r²SCAN predicts that MoFe$_4$ (space group I4/mmm, No. 139) (remark: doubtful) has a lattice constant a of 2.906 Å, a lattice constant c of 14.66 Å, a density of 8.569 g/cm³, a mean distance to the nearest neighbour of 2.499 Å and a shortest distance between two atoms of 2.478 Å.
HSE predicts that ScAgTe$_2$ (space group P$\bar{4}$2$_1$m, No. 113) has a lattice constant a of 6.919 Å, a lattice constant c of 4.475 Å, a density of 6.324 g/cm³, a mean distance to the nearest neighbour of 2.844 Å and a shortest distance between two atoms of 2.816 Å.
r2SCAN+D3(BJ) predicts that Y$_\text{Zr}$ in Hf$_3$ZrS$_7$Te (space group P3m1, No. 156) (1 in 4) has a lattice constant a of 3.680 Å, a lattice constant c of 24.15 Å, a mean distance from the doped site to its 3 nearest neighbours of 2.610 Å and a change in volume per atom of 0.916 %.
HSE predicts that Ge$_\text{Si}$ in Ag$_2$ZnSiS$_4$ (space group Pc, No. 7) (1 in 4) has a lattice constant a of 6.456 Å, a lattice constant b of 6.626 Å, a lattice constant c of 10.24 Å, a mean distance from the doped site to its 4 nearest neighbours of 2.224 Å and a change in volume per atom of 0.840 %.